First-principles data

| compound | space group | functional | remark | E_mix (ref. SrRuO3 and BaRuO3, both Imma) [meV atom⁻¹] |
|---|---|---|---|---|
| BaSrRu2O6 | Imm2 | optB88-vdW | doubtful: it includes the strain energy of another functional's geometry | 11.85 |